{"compound": "La8Cu3O16", "space_group": "P1, #1", "method": "r2SCAN meta-GGA", "inverse volume compressibility [GPa]": 144}
{"compound": "Sr3Au9Ge2", "space_group": "Pnnm, #58", "method": "r2SCAN meta-GGA", "mean Bader charge on strontium atoms [e]": 1.46, "mean Bader charge on gold atoms [e]": -0.53, "mean Bader charge on germanium atoms [e]": 0.20}
{"compound": "La2Rh3AuSb4", "space_group": "P-4m2, #115", "method": "r2SCAN meta-GGA", "CIE 1976 lightness": 73, "CIE a*": -3, "yellowness (b*)": 4, "CIELAB chroma": 5}
{"compound": "RhSbSe", "space_group": "Pmn21, #31", "method": "r2SCAN meta-GGA", "heat of formation [eV atom⁻¹]": -0.62}